Simulation summary

Within HSE06 hybrid DFT, Gd 3d5/2 in Gd3Al5O12 (gadolinium aluminum oxide) (Ia-3d) is found to have a VBM-referenced binding energy (BE) of 1179.39 eV.

Within r2SCAN meta-GGA, the Cu 2p core level of β-Cu2V2O7 (C2/c) (reference: copper, in space group 225) (remark: Divalent Cu's line probably comes out about 2 eV too low, so even the shift's sign may be wrong) is found to have a VBM-referenced binding energy (BE) of 930.76 eV, a XPS binding energy shift of -1.94 eV and a final-state relaxation component of ΔBE of -1.18 eV.

The Gd 3d5/2 core level of GdAlO3 perovskite (Pnma) was studied in HSE06 hybrid DFT, where its VBM-referenced binding energy (BE) equals 1179.75 eV.

The Gd 3d5/2 core level of Gd2O3 (Ia-3) was studied in HSE06 hybrid DFT, where its VBM-referenced binding energy (BE) equals 1179.36 eV.

Within HSE06 hybrid DFT, the Gd 3d5/2 core level of GdNbO4 (C2/c) is found to have a VBM-referenced binding energy (BE) of 1179.51 eV.